First-principles data

r2SCAN run on Y6CN2 (space group C2/m) finished: density ρ = 4.90 g/cc, signed distance to the hull of all other phases (positive above) = 42 meV per atom, E_coh per atom = 5.62 eV atom⁻¹, N(EF) = 0.53 per eV per atom
r2SCAN run on Nb5Rh (space group Cmmm) finished: density ρ = 9.14 g/cc, signed distance to the hull of all other phases (positive above) = 25 meV per atom, E_coh per atom = 6.46 eV atom⁻¹, N(EF) = 0.78 per eV per atom
r2SCAN+rVV10 run on HgSb2 (space group I4122) finished: density ρ = 7.79 g/cc, signed distance to the hull of all other phases (positive above) = 73 meV per atom, E_coh per atom = 2.04 eV atom⁻¹, N(EF) = 0.17 per eV per atom
r2SCAN run on Ti3Pd4 (space group R-3) finished: density ρ = 8.69 g/cc, signed distance to the hull of all other phases (positive above) = 42 meV per atom, E_coh per atom = 4.91 eV atom⁻¹, N(EF) = 0.80 per eV per atom
r2SCAN run on Cu₂HgO₄ (space group #14) finished: density ρ = 7.27 g/cc, signed distance to the hull of all other phases (positive above) = 69 meV per atom, E_coh per atom = 3.30 eV atom⁻¹
r2SCAN run on Ca₆HfS₈ (space group #225) finished: density ρ = 3.11 g/cc, signed distance to the hull of all other phases (positive above) = -8 meV per atom, E_coh per atom = 5.17 eV atom⁻¹
r2SCAN run on C₂O₆Ti (space group #205) finished: density ρ = 2.62 g/cc, signed distance to the hull of all other phases (positive above) = 39 meV per atom, E_coh per atom = 6.09 eV atom⁻¹
r2SCAN+U run on CaFeO₆Si₂ (space group #15) finished: density ρ = 3.64 g/cc, signed distance to the hull of all other phases (positive above) = -8 meV per atom; vs measured: density = 3.632 g/cm³ (hedenbergite, X-ray density)